Computed values

Compound & Space group & experiment & Functional & Mass per unit volume [g/cm3] \\
\hline
Ga2GeO5 & Cc & Ga2GeO5 (Pnnm): density = 4.98 g/cm³ & r²SCAN+U+rVV10 & 6.26 \\